When Cu2AuBr4 (P-42m) is calculated with r2SCAN+rVV10, the nearest neighbours (Cu–Br) is 2.41 Å and the nearest neighbours (Au–Br) is 2.61 Å.
We ran DFT-r2SCAN on Ba8InGe2 (C2/m) and found that its nearest neighbours (Ba–Ge) is 3.27 Å and its nearest neighbours (Ba–In) is 3.56 Å.
When Cs3Pu4Cl12 (Im-3) is calculated with r2SCAN+U, the nearest neighbours (Pu–Cl) is 2.83 Å and the nearest neighbours (Cs–Cl) is 3.61 Å.
When Tl3PuCl6 (P2_1/c) is calculated with r2SCAN+U, the nearest neighbours (Pu–Cl) is 2.72 Å and the nearest neighbours (Tl–Cl) is 3.13 Å.